The (111) surface plane of cuprite (red copper oxide) (5.0 Å film) was studied in GGA-PBE, where its mean nearest-neighbour (NN) spacing equals 1.848 Å, its film thickness t from the outermost nuclear positions equals 4.031 Å and its minimum nearest-neighbour distance equals 1.824 Å.

Within GGA-PBE, Fe2CoAu intermetallic (space group Pmmm, #47) is found to have an a of 2.748 Å, a unit-cell parameter b of 3.509 Å, a unit-cell parameter c of 5.502 Å, a mass density of 11.51 g/cm^3, a mean nearest-neighbour (NN) spacing of 2.482 Å and a minimum nearest-neighbour distance of 2.338 Å.

Within GGA-PBEsol, the (0001) surface of Fe2O3 (space group R-3c) (6.6 Å film) is found to have a density of states within about 0.2 eV of the Fermi energy of 0.788 states/eV per atom, a spin polarisation near the Fermi level of -92.67 % and a maximum atom-resolved spin moment of 3.445 μ_B.

gamma-molybdenum monocarbide(11-20) (7.2 Å film) was studied in GGA-PBEsol, where its mean nearest-neighbour (NN) spacing equals 2.101 Å, its film thickness t from the outermost nuclear positions equals 5.602 Å and its minimum nearest-neighbour distance equals 2.019 Å.

Within r²SCAN, ScInAl2N4 (scandium indium aluminum nitride) (space group Pm, #6) is found to have a volume of 12.5 Å³ per atom.

ZrPtSi2 (zirconium platinum silicide) (space group Pmn2_1, #31) was studied in GGA-PBEsol (remark: doubtful: it includes the strain energy of another functional's geometry), where its formation energy equals -0.80 eV/atom.

Within GGA-PBEsol, H(i)⁰ in zirconium sulfocarbide MAX phase (32-atom cell) is found to have a density of states within about 0.4 eV of the Fermi energy of 0.241 states/eV per atom.

Within GGA-PBE, Ga2AlB2P5(11-20) (space group R3m, #160) (5.4 Å film) is found to have a mean nearest-neighbour (NN) spacing of 2.140 Å and a film thickness t from the outermost nuclear positions of 4.467 Å.